ωB97M-V//ωB97X-D3(BJ) predicts that the vapor-phase conversion of MoBr4 to Mo(N(CH3)2)Br3 by protonolysis with HN(CH3)2 (byproduct HBr) has a Eckart tunneling factor at the highest transition state (100 °C) of 1.4, a Eckart tunneling factor at the highest transition state (200 °C) of 1.2, a Eckart tunneling factor at the highest transition state (300 °C) of 1.2 and a Eckart tunneling factor at the highest transition state (400 °C) of 1.1.
ωB97M-V//ωB97X-D3(BJ) predicts that the gas-phase ligand exchange Rh(CH2CHCH2)(CO)2 + GeH4 → RhH(CO)2 + GeH3CH2CHCH2 has a Eckart tunneling factor at the highest transition state (100 °C) of 1, a Eckart tunneling factor at the highest transition state (200 °C) of 1, a Eckart tunneling factor at the highest transition state (300 °C) of 1 and a Eckart tunneling factor at the highest transition state (400 °C) of 1.